DFT results

r2SCAN+rVV10 run on Na₂CsP (Pmmn) finished: V/N = 31.2 Å³/atom
DFT (r2SCAN) run on Pt₂NiFe (Pmmm) finished: D(EF) with spin-orbit interaction = 0.79 per eV per atom, spin-orbit-corrected cohesive energy E_coh = 5.12 eV atom⁻¹
r2SCAN+rVV10 run on ordered Cs₀.₄K₀.₆H (C2/m) finished: electron effective mass at 12° from [101̄] = 0.50 m_0, electron effective mass at 11° from [101] = 0.59 m_0, electron effective mass along b = 0.64 m_0
DFT (r2SCAN) run on Rb2AgHgF6 (Fm-3m) finished: average net Bader charge per Rb atom = 0.92 e, average net Bader charge per Ag atom = 1.18 e, average net Bader charge per Hg atom = 1.34 e, average net Bader charge per F atom = -0.73 e
DFT (r2SCAN) run on Pd₃Li₄Si (R32) finished: interband ε2 at 0.5 eV = 67, interband ε2 at 0.75 eV = 55, interband ε2 at 1 eV = 32, interband ε2 at 1.25 eV = 23, interband ε2 at 1.5 eV = 16, interband ε2 at 2 eV = 13
DFT (r2SCAN) run on Ni₂N (dinickel nitride) (P4/mmm) finished: Drude plasma energy ħΩ_p = 4.98 eV, root mean square (RMS) electron velocity on the Fermi surface = 3.69 ×10⁵ m/s, figure of merit ρ0λ = 7.80 ×10⁻¹⁶ Ω m², lowest Drude plasma frequency = 4.40 eV, largest principal plasma frequency = 5.98 eV, electrical resistivity times electron mean free path (ρ·λ) for transport along the best axis = 5.15 ×10⁻¹⁶ Ω m²
DFT (r2SCAN) run on Mg13In3 (Amm2) finished: C44 = 12.7 GPa, C55 = 19.3 GPa, C66 = 16.3 GPa
r2SCAN+rVV10 run on BiPoBr (P3m1) finished: enthalpy of formation = -0.50 eV atom⁻¹
r2SCAN shifted to the HSE06 gap+SOC run on Bi₃O₄F (C2/c) finished: direct optical absorption onset E_onset at 1 μm⁻¹ = 3.32 eV, computed absorption edge offset above Eg = 0.03 eV, direct optical absorption onset E_onset at 10 μm⁻¹ = 3.93 eV, direct optical absorption coefficient α at λ = 589 nm = 0.00 per μm, ideal solar cell efficiency for a 0.5 μm thick absorber with direct absorption only = 2.1 %
r2SCAN+rVV10 run on InZnKBr₄ (P2₁/m) finished: EFG Vzz (K) = -1.11 ×10²¹ V/m², EFG asymmetry parameter η at the K site = 0.47, K quadrupolar coupling magnitude = 1.62 MHz, position of the highest-frequency peak in the potassium NQR spectrum = 0.841 MHz, EFG Vzz (Zn) = 1.10 ×10²¹ V/m², EFG asymmetry parameter η at the Zn site = 0.79
DFT (r2SCAN) run on AlPtRuMn (F4̄3m) finished: Drude plasma energy ħΩ_p = 3.21 eV, root mean square (RMS) electron velocity on the Fermi surface = 4.18 ×10⁵ m/s, figure of merit ρ0λ = 20.6 ×10⁻¹⁶ Ω m²
r2SCAN+rVV10 shifted to the HSE06 gap run on HgTlO (C2/m) finished: static refractive index n(0) = 2.85, high-frequency relative permittivity = 8.11, real part of the complex refractive index at 589 nm = 3.42, zero-frequency electronic birefringence Δn(0) = 0.172, birefringence Δn at 589 nm = 0.231, direct optical absorption onset E_onset at 1 μm⁻¹ = 1.65 eV